[r2SCAN+U] H3 O3 V1 (P-1, No. 2): energy separation between the spin-up and spin-down valence band maxima = 2.42 eV, opposite-spin conduction band edge above the CBM = 1.27 eV
[r2SCAN+U] O10 Ta3 U1 (Fddd, No. 70): energy separation between the spin-up and spin-down valence band maxima = 1.21 eV, opposite-spin conduction band edge above the CBM = 0.30 eV
[r2SCAN+rVV10] Rb2AgU2S6 (C2/m): energy separation between the spin-up and spin-down valence band maxima = 1.08 eV, opposite-spin conduction band edge above the CBM = 0.96 eV
[r2SCAN+rVV10] Am1 Cl6 Na3 (R3, No. 146): energy separation between the spin-up and spin-down valence band maxima = 1.64 eV, opposite-spin conduction band edge above the CBM = 2.56 eV
[r²SCAN] type K europium disilicate: energy separation between the spin-up and spin-down valence band maxima = 0.24 eV, opposite-spin conduction band edge above the CBM = 3.93 eV
[r2SCAN+U] Ce1 Cr1 O6 Zr1 (P42nm, No. 102): energy separation between the spin-up and spin-down valence band maxima = 0.21 eV, opposite-spin conduction band edge above the CBM = 1.37 eV
[r2SCAN+U+rVV10] MnAl(HPO4)2(OH)·6H2O (P-1, No. 2): energy separation between the spin-up and spin-down valence band maxima = 1.45 eV, opposite-spin conduction band edge above the CBM = 0.13 eV
[r2SCAN+U] Na2NiGaO4 (P2/m): energy separation between the spin-up and spin-down valence band maxima = 0.42 eV, opposite-spin conduction band edge above the CBM = 1.76 eV
[r2SCAN+rVV10] Eu(NH3)2Cl2 (C2/m): energy separation between the spin-up and spin-down valence band maxima = 4.69 eV, opposite-spin conduction band edge above the CBM = 0.15 eV
[r2SCAN+U] Ba3 Fe3 Nb1 O14 Si2 (P321, No. 150): energy separation between the spin-up and spin-down valence band maxima = 0.24 eV, opposite-spin conduction band edge above the CBM = 0.11 eV
[r2SCAN+rVV10] C26H34N8NiO6S2 (P-1, No. 2): energy separation between the spin-up and spin-down valence band maxima = 0.34 eV, opposite-spin conduction band edge above the CBM = 0.01 eV
[r2SCAN+rVV10] C2H6MnO6P2 (P-1, No. 2): energy separation between the spin-up and spin-down valence band maxima = 2.42 eV, opposite-spin conduction band edge above the CBM = 0.10 eV
[r²SCAN] Na8CmSi6O18 (R-3m, No. 166): energy separation between the spin-up and spin-down valence band maxima = 0.52 eV, opposite-spin conduction band edge above the CBM = 3.08 eV
[r²SCAN] Am(CN2)Cl (P21/m): energy separation between the spin-up and spin-down valence band maxima = 1.08 eV, opposite-spin conduction band edge above the CBM = 2.66 eV
[r2SCAN+U] Co3 O8 Sr2 (P-1, No. 2): energy separation between the spin-up and spin-down valence band maxima = 0.14 eV, opposite-spin conduction band edge above the CBM = 0.09 eV
[r2SCAN+rVV10] Br4 Cl2 Pa1 Rb2 (C2/m, No. 12): energy separation between the spin-up and spin-down valence band maxima = 2.49 eV, opposite-spin conduction band edge above the CBM = 0.45 eV
[r²SCAN] Cr5 Ga1 S8 (Cm, No. 8): energy separation between the spin-up and spin-down valence band maxima = 0.04 eV, opposite-spin conduction band edge above the CBM = 0.01 eV
[r2SCAN+U] Ba5 Cr3 F1 O12 (P63, No. 173): energy separation between the spin-up and spin-down valence band maxima = 2.42 eV, opposite-spin conduction band edge above the CBM = 0.83 eV
[r2SCAN+U] lithium vanadium pyrophosphate (LiVP2O7) (P21, No. 4): energy separation between the spin-up and spin-down valence band maxima = 1.70 eV, opposite-spin conduction band edge above the CBM = 1.28 eV
[r2SCAN+rVV10] F8 In1 Zn2 (P-1, No. 2): energy separation between the spin-up and spin-down valence band maxima = 0.34 eV, opposite-spin conduction band edge above the CBM = 4.73 eV
[r2SCAN+rVV10] BaUI6 (Cc): energy separation between the spin-up and spin-down valence band maxima = 0.55 eV, opposite-spin conduction band edge above the CBM = 0.99 eV
[r²SCAN] Ir5 O15 Sr6 (R32, No. 155): energy separation between the spin-up and spin-down valence band maxima = 0.02 eV, opposite-spin conduction band edge above the CBM = 0.25 eV
[r2SCAN+U] Mg1 Mo1 O6 Ta1 (P42nm, No. 102): energy separation between the spin-up and spin-down valence band maxima = 0.75 eV, opposite-spin conduction band edge above the CBM = 0.53 eV
[r2SCAN+U] Ce1 Cl4 La3 O4 (Pmm2, No. 25): energy separation between the spin-up and spin-down valence band maxima = 2.70 eV, opposite-spin conduction band edge above the CBM = 0.23 eV
[r2SCAN+U+rVV10] V3O7 (Pmmn): energy separation between the spin-up and spin-down valence band maxima = 1.67 eV, opposite-spin conduction band edge above the CBM = 0.02 eV
[r2SCAN+rVV10] C8H20Cu3N2O14P4 (P-1, No. 2): energy separation between the spin-up and spin-down valence band maxima = 0.08 eV, opposite-spin conduction band edge above the CBM = 0.12 eV
[r2SCAN+U] Ba2 F6 V1 (P21/c, No. 14): energy separation between the spin-up and spin-down valence band maxima = 4.89 eV, opposite-spin conduction band edge above the CBM = 0.14 eV
[r2SCAN+rVV10] ordered K1.5Li0.5PuS3 (C2/m, No. 12): energy separation between the spin-up and spin-down valence band maxima = 0.81 eV, opposite-spin conduction band edge above the CBM = 1.30 eV
[r2SCAN+U] K1 N3 O11 Pu1 (C2/c, No. 15): energy separation between the spin-up and spin-down valence band maxima = 0.10 eV, opposite-spin conduction band edge above the CBM = 0.41 eV
[r2SCAN+rVV10] Fe1 I12 Y7 (R-3, No. 148): energy separation between the spin-up and spin-down valence band maxima = 0.19 eV, opposite-spin conduction band edge above the CBM = 0.05 eV
[r2SCAN+U] BaTi10O20 (P-1): energy separation between the spin-up and spin-down valence band maxima = 2.76 eV, opposite-spin conduction band edge above the CBM = 0.04 eV
[r²SCAN] Ag1 Ba1 F4 (C2/c, No. 15): energy separation between the spin-up and spin-down valence band maxima = 0.83 eV, opposite-spin conduction band edge above the CBM = 3.26 eV